monoclinic NdO(OH)
functional: hybrid DFT (HSE06)
remark: 4f levels left out
calculated band gap: 5.47 eV

VReBr6 in No. 157
functional: r2SCAN+U+rVV10
calculated band gap: 1.12 eV

Sc6RuRhAl in Immm
functional: DFT (r2SCAN)
calculated band gap: 0.00 eV

LiAgF6 in No. 148
functional: hybrid DFT (HSE06)
calculated band gap: 3.39 eV

LiB7 in Cmmm
functional: DFT-PBE
calculated band gap: 0.00 eV

Cs2TlInF6 in No. 225
functional: hybrid DFT (HSE06)
calculated band gap: 5.23 eV

EuSO4 in No. 85
functional: r2SCAN+rVV10
calculated band gap: 1.22 eV

Si2(CN2)N2 in No. 84
functional: hybrid DFT (HSE06)
calculated band gap: 4.90 eV

PbFeF7 in C2/c
functional: r2SCAN+U
calculated band gap: 2.97 eV

Bi2HfO4Se in P4/mmm
functional: hybrid DFT (HSE06)
calculated band gap: 1.57 eV

TiNbN3 in Cmcm
functional: hybrid DFT (HSE06)
calculated band gap: 0.00 eV

Li2LuPd in No. 216
functional: DFT (r2SCAN)
calculated band gap: 0.00 eV